Within HSE06+SOC, InAs₁₋ₓPₓ (x = 0.25)/InₓAl₁₋ₓP (x = 0.75), (001) orientation, at the in-plane lattice constant of InP is found to have a ΔE_c (In₀.₇₅Al₀.₂₅P relative to InAs₀.₇₅P₀.₂₅) of 0.682 eV, a ΔE_v (InAs₀.₇₅P₀.₂₅ relative to In₀.₇₅Al₀.₂₅P) of 0.506 eV, a theoretical E_g(InAs₀.₇₅P₀.₂₅) of 0.570 eV and a theoretical E_g(In₀.₇₅Al₀.₂₅P) of 1.76 eV.

Within HSE06+SOC, InₓGa₁₋ₓAs (x = 0.4375)/In₀.₅Al₀.₂₅Ga₀.₂₅As, (001) orientation, at the in-plane lattice constant of In₀.₅Al₀.₅As is found to have a ΔE_c (In₀.₅Al₀.₂₅Ga₀.₂₅As relative to In₀.₄₃₇₅Ga₀.₅₆₂₅As) of 0.234 eV, a ΔE_v (In₀.₄₃₇₅Ga₀.₅₆₂₅As relative to In₀.₅Al₀.₂₅Ga₀.₂₅As) of 0.148 eV, a theoretical E_g(In₀.₄₃₇₅Ga₀.₅₆₂₅As) of 0.645 eV and a theoretical E_g(In₀.₅Al₀.₂₅Ga₀.₂₅As) of 1.03 eV.

Ca0.5Pb0.5Zr0.75Sn0.25O3/BaZrO3 on BaSnO3(001) was studied in a dielectric-dependent hybrid+SOC (remark: this method failed a lab check: barrier for electrons), where its ΔE_c (BaZrO₃ relative to Ca₀.₅Pb₀.₅Zr₀.₇₅Sn₀.₂₅O₃) equals -0.396 eV.

ZnₓCd₁₋ₓSe (x = 0.4375)/Zn₀.₁₈₇₅Cd₀.₁₈₇₅Mg₀.₆₂₅Se, (001) orientation, at the in-plane lattice constant of InP was studied in HSE06+SOC, where its ΔE_c (Zn₀.₁₈₇₅Cd₀.₁₈₇₅Mg₀.₆₂₅Se relative to Zn₀.₄₃₇₅Cd₀.₅₆₂₅Se) equals 0.606 eV, its ΔE_v (Zn₀.₄₃₇₅Cd₀.₅₆₂₅Se relative to Zn₀.₁₈₇₅Cd₀.₁₈₇₅Mg₀.₆₂₅Se) equals 0.495 eV, its theoretical E_g(Zn₀.₄₃₇₅Cd₀.₅₆₂₅Se) equals 1.68 eV and its theoretical E_g(Zn₀.₁₈₇₅Cd₀.₁₈₇₅Mg₀.₆₂₅Se) equals 2.79 eV.

Within HSE06+SOC, GaAs₁₋ₓSbₓ (x = 0.5)/InₓAl₁₋ₓAs (x = 0.1875), (001) orientation, at the in-plane lattice constant of In₀.₂Ga₀.₈As is found to have a ΔE_c (In₀.₁₈₇₅Al₀.₈₁₂₅As relative to GaAs₀.₅Sb₀.₅) of 0.112 eV, a ΔE_v (GaAs₀.₅Sb₀.₅ relative to In₀.₁₈₇₅Al₀.₈₁₂₅As) of 1.02 eV, a theoretical E_g(GaAs₀.₅Sb₀.₅) of 0.834 eV and a theoretical E_g(In₀.₁₈₇₅Al₀.₈₁₂₅As) of 1.97 eV.

Si0.125Ge0.875/Si0.25Ge0.75 on Si0.625Ge0.375(001) was studied in HSE06+SOC, where its ΔE_c (Si₀.₂₅Ge₀.₇₅ relative to Si₀.₁₂₅Ge₀.₈₇₅) equals -0.0540 eV, its ΔE_v (Si₀.₁₂₅Ge₀.₈₇₅ relative to Si₀.₂₅Ge₀.₇₅) equals 0.127 eV, its theoretical E_g(Si₀.₁₂₅Ge₀.₈₇₅) equals 0.717 eV and its theoretical E_g(Si₀.₂₅Ge₀.₇₅) equals 0.790 eV.

cadmium telluride/HgₓCd₁₋ₓTe (x = 0.125), (001) orientation, at the in-plane lattice constant of CdTe was studied in HSE06+SOC, where its ΔE_c (Hg₀.₁₂₅Cd₀.₈₇₅Te relative to CdTe) equals -0.184 eV, its ΔE_v (CdTe relative to Hg₀.₁₂₅Cd₀.₈₇₅Te) equals -0.0697 eV, its theoretical E_g(CdTe) equals 1.27 eV and its theoretical E_g(Hg₀.₁₂₅Cd₀.₈₇₅Te) equals 1.01 eV.

Within HSE06+SOC, InₓGa₁₋ₓAs (x = 0.5)/AlₓGa₁₋ₓAs (x = 0.5), (110) orientation, at the in-plane lattice constant of AlAs is found to have a ΔE_c (Al₀.₅Ga₀.₅As relative to In₀.₅Ga₀.₅As) of 0.677 eV, a ΔE_v (In₀.₅Ga₀.₅As relative to Al₀.₅Ga₀.₅As) of 0.502 eV, a theoretical E_g(In₀.₅Ga₀.₅As) of 0.779 eV and a theoretical E_g(Al₀.₅Ga₀.₅As) of 1.96 eV.